| compound | space group | theory | result |
|---|---|---|---|
| VGd2O5 | Cm, No. 8 | r2SCAN+U | largest atomic magnetic moment 6.83 μB; net magnetization 0.12 T; magnetic energy difference ΔE = E_other − E_FM (lowest-energy other order) -1 meV per magnetic atom |
| Cu2Fe4YCa2Ge6 | I4/mmm, No. 139 | r2SCAN | formation energy per atom -0.38 eV/atom |
| Bi2Ga4O10 | P21/c, No. 14 | HSE06+D3 | net spin moment 0.00 Bohr magnetons per atom |
| TiAg2O3 | Cmc21, No. 36 | DD-r2SCANH with spin-orbit coupling | calculated band-gap energy 2.41 eV |
| PtGe3 | Cmcm, No. 63 | r2SCAN | calculated band-gap energy 0.00 eV |
| MgGa2GeO6 | R3 | r2SCAN | calculated minimum vertical gap between the valence and conduction bands 3.92 eV |
| NiH6C4O6 | P21/c, No. 14 | r2SCAN+U+rVV10 | net spin moment 0.00 Bohr magnetons per atom |
| Cr4La4O11 | Pm, No. 6 | r2SCAN+U | shear modulus 85 GPa; tensile modulus 217 GPa |